Computed values

[hybrid DFT (HSE06)] O vacancy with added 2 Cl near the interface of SiO2 on Si(001) (model 2), 0.8 Å from interface 1 on the Si side (remark: one site in one model; a metastable level; this method missed its lab check): defect level (+2/+1) above E_V of silicon = 0.14 eV
[hybrid DFT (HSE06)] (001) silicon with a Si2N2O overlayer, Si dangling bond (backed by three Si, a centre of the Pb family) with N in place of the Si near the interface, 0.9 Å from interface 1 on the Si side (remark: one site in one model; one charge is only metastable; this method missed its lab check): defect level (-1/-2) above E_V of silicon = 1.17 eV
[TASK] substitutional B on the Si site near the Si(001) surface covered with HfO2, a-HfO2, 0.0 Å from interface 1 = upper Si(001) surface in contact with HfO2 (remark: one site in one model; a metastable level in HSE06; the same calculation in HSE06 missed its lab check): defect level (0/-1) above E_V of silicon = 0.18 eV
[TASK] interstitial O near the interface of Hf0.5Zr0.5O2/SiO2 on Si(001), lower Si(001)/SiO2 interface 4, 0.1 Å into the Si, charge 0 bonded to 2 Si, charge -2 bonded to 2 Si (remark: one site in one model; one charge is only metastable; the defect moves or rebonds away from this site; not converged with the cell's size; its depth differs with its charge; the same calculation in HSE06 missed its lab check): defect level (0/-2) above E_V of silicon = 2.02 eV, defect level (-1/-2) above E_V of silicon = 2.04 eV